Simulation summary

ZrPtSSe$_{3}$ in No. 6, isolated sheet, 3-layer slab
functional: sX-LDA
remark: doubtful
electron affinity: 5.16 eV

AgSbS2 in P4mm, (100) surface, 11.0 Å film
functional: DFT (PBEsol)
electron affinity: 4.17 eV

K$_{2}$Li$_{3}$Br$_{5}$ in No. 12, (010) surface, 8.4 Å thick layer
functional: r2SCAN meta-GGA
electron affinity: 1.51 eV

arsenopyrite-type RhP$_{2}$ in No. 14, (100) surface, 10.6 Å thick layer
functional: DFT (PBEsol)
electron affinity: 5.20 eV